Within optB86b-vdW, a bilayer of GaSe-type GaInTe2 (Te-Ga-In-Te from the bottom) midway between AbbA BaaB and AbbA CbbC stacking (sites lettered from the bottom, anions in capitals) (remark: not checked against measurements; sensitive to the choice of valence shells) is found to have an energy relative to AbbA BaaB stacking of 19.51 meV per unit cell and an interlayer spacing between the facing atomic planes of 3.469 Å. a bilayer of GaSe-type In2SeTe (Se-In-In-Te from the bottom) on GaSe-type In2SeTe (Te-In-In-Se from the bottom) midway between AbbA BaaB and AbbA CbbC stacking (sites lettered from the bottom, anions in capitals) was studied in optB86b-vdW (remark: not checked against measurements; sensitive to the choice of valence shells), where its energy relative to AbbA BaaB stacking equals 17.84 meV per unit cell and its interlayer spacing between the facing atomic planes equals 3.092 Å.